Computed values

cubic Ag (space group Im-3m, No. 229) was studied in RPBE, where its calculated Eg equals 0.00 eV. In experiments on Ag (phase not stated), the band gap is 0 eV (a metal, no gap).
Cu3Au-type HfRh3 was studied in r²SCAN+SOC, where its density of states N(E) averaged over approximately EF ± 0.2 eV equals 0.821 states/eV per atom and its mean carrier speed at the Fermi energy equals 4.529 10⁵ m/s.
Within PBE+D3(BJ), orthorhombic CuAlTe2 (space group Amm2, No. 38) is found to have an enthalpy of formation of -0.05 eV per atom.
Ba2TiTaO6 (space group P4/mmm) was studied in r2SCAN, where its density of states N(E) averaged over approximately EF ± 0.2 eV equals 0.227 states/eV per atom.
CsCl-type CsBr was studied in LDA, where its V/N equals 35.2 Å^3/atom.
trigonal Ba3Hf2SnO9 (space group P-3m1, No. 164) was studied in MACE-MPA-0 (machine-learned potential), where its softest optical mode frequency at q = 0 (negative if unstable) equals 87.63 cm-1.
trigonal MoSiC2 (space group P3m1, No. 156) (+3% (10-10) biaxial strain) was studied in r2SCAN (remark: without LO-TO splitting), where its highest-frequency Γ mode without LO–TO splitting equals 766 cm-1.
orthorhombic Pb2BiTaO6 (space group Amm2, No. 38) (+1% (001) biaxial strain) was studied in PBEsol, where its cell length a equals 8.147 Å, its unit-cell parameter b equals 6.394 Å, its c-axis length equals 6.405 Å, its density equals 8.961 g/cm³, its average nearest-neighbor distance equals 2.073 Å and its distance from tantalum to the closest atom in its first coordination shell equals 1.850 Å.
orthorhombic Pb2STe (space group Pmm2, No. 25) was studied in r2SCAN, where its cell length a equals 4.412 Å, its unit-cell parameter b equals 6.283 Å, its c-axis length equals 4.608 Å, its density equals 7.463 g/cm³, its average nearest-neighbor distance equals 2.981 Å and its distance from sulfur to the closest atom in its first coordination shell equals 2.837 Å.
Within MACE-MPA-0+D3(BJ) (machine-learned potential), monoclinic NaLaZr2O6 (space group Cm, No. 8) (remark: without LO-TO splitting) is found to have a highest-frequency Γ mode without LO–TO splitting of 793 cm-1.
orthorhombic HfSi2O6 (space group C222, No. 21) (strained +1.8% in shear between [100] and [010]) was studied in LDA, where its average electron effective mass equals 0.56 m_e.
Within SevenNet-0+D3(BJ) (machine-learned potential), tetragonal HfZrO4 (space group P-4m2, No. 115) (biaxially strained by +2% in the (001) plane, cell otherwise fixed) (remark: without LO-TO splitting) is found to have a highest-frequency Γ mode without LO–TO splitting of 614 cm-1.
Within PBEsol, trigonal Rh3Si2 (space group P-3m1, No. 164) (+3% (10-10) biaxial strain) is found to have a density of states N(E) averaged over approximately EF ± 0.2 eV of 0.261 states/eV per atom, a total energy per atom referenced to zero strain of 22.79 meV atom⁻¹ and a mean in-plane normal stress in the tension-positive convention of 8.599 GPa.
orthorhombic Sr2HfZrO6 (space group Pmm2, No. 25) (at a pressure of 12 GPa) was studied in optB88-vdW (remark: doubtful), where its hole conductivity effective mass (directional harmonic mean) equals 1.202 m_e.
B2 ScAg (space group Pm-3m) was studied in TPSS, where its density of states N(E) averaged over approximately EF ± 0.2 eV equals 0.831 states/eV per atom and its mean carrier speed at the Fermi energy equals 4.475 10⁵ m/s.
tetragonal Ge9Si (space group I-4m2, No. 119) (strained +0.75% in shear between [100] and [001]) was studied in r²SCANh (remark: doubtful: the step to a band edge, which was taken from another method's bands, may not hold here), where its calculated smallest valence-to-conduction band gap at the same k-point equals 0.992 eV.